Simulation summary

In2AlGaN3As [Cm] by PET-OMat-S (machine-learned potential) (remark: doubtful: the cell and its end members may not have kept one structure) => E_mix (ref. In2Ga2N3As and In2Al2N3As, both Cm) 2.275 meV per atom